With r2SCAN, we obtain for RhLiH3 (P63/mmc) a magnetic moment of 0.00 Bohr magnetons per atom. With r²SCAN+U, we obtain for Cs2MoF6 (P-3m1) (remark: the magnetic order is undecided) a magnetic moment of 0.22 Bohr magnetons per atom. With PBE, we obtain for thiospinel magnesium thiochromite a magnetic moment of 0.86 Bohr magnetons per atom. Calculations on Be2PO2F5 (C2) with PBE yield a magnetic moment of 0.00 Bohr magnetons per atom. With r²SCAN+rVV10, we obtain for RbCuTiTe3 (P21/m) a magnetic moment of 0.00 Bohr magnetons per atom. With PBE, we obtain for AlTiSi2 (I4/mmm) a magnetic moment of 0.00 Bohr magnetons per atom. Calculations on Ni2OsC6N6 (P-31m) with r2SCAN yield a magnetic moment of 0.00 Bohr magnetons per atom. Calculations on Ag3TlO3 (P2/c) with r2SCAN yield a magnetic moment of 0.00 Bohr magnetons per atom. Calculations on Sn2CaSrN4 (R-3m) with r²SCAN+rVV10 yield a magnetic moment of 0.00 Bohr magnetons per atom. With r2SCAN, we obtain for Ag2(HF2)F5 (C2) a magnetic moment of 0.00 Bohr magnetons per atom. With r2SCAN, we obtain for copper(II) nitrate (C2/c) a magnetic moment of 0.00 Bohr magnetons per atom. With r²SCAN+rVV10, we obtain for HeLaOBr (P4/nmm) a magnetic moment of 0.00 Bohr magnetons per atom.